DFT results

HSE06 predicts that SrAl2As2O7 (R-3) has a calculated energy band gap of 5.68 eV.

r2SCAN predicts that the (411) face of dicalcium aluminate (#46) (remark: may be polar) has a surface formation energy of 1.66 J m⁻².

r2SCAN gives the (113) surface of Mg2TeSe (P-4m2) a surface formation energy of 0.55 J m⁻².

HSE06 predicts that LiCrSnO₄ (#74) has a largest atom-resolved magnetic moment of 2.48 Bohr magnetons, a magnetization of 0.00 T and an energy of the lowest non-ferromagnetic order relative to the ferromagnetic state of -10 meV per magnetic atom.

r2SCAN gives the (0001) surface of Hf2ZrB6 (P6/mmm) a surface formation energy of 3.99 J m⁻².

HSE06 gives cubic perovskite YAlO3 (Pm-3m) an E_f of -3.34 eV/atom. As measured, YAlO3 (perovskite, Pnma) has a formation enthalpy of -1813.4 kJ/mol (298 K).

HSE06 gives delafossite CuFeO2 (R-3m) an E_f of -1.28 eV/atom. Measurements on it find a formation enthalpy of -127.3 kcal/mol (single crystal, 298 K).

r2SCAN predicts that V₄AlSn (#123) has a volumetric mass density of 6.30 g/cc, an energy above the convex hull of competing phases of 47 meV atom⁻¹, an atomisation energy per atom of 4.44 eV/atom and a D(E_F) of 0.93 per eV per atom.

r2SCAN+U gives BaMn₂F₆ (#162) (remark: the magnetic order is undecided) a net spin moment of 1.11 Bohr magnetons per atom.

r2SCAN gives Mn₃Zn₅ (#65) a bulk elastic modulus of 91 GPa.

PBEsol gives TiCoBi (#216) a bulk elastic modulus of 138 GPa.

r2SCAN gives ZrWN₂ (#62) an E_f of -1.19 eV/atom.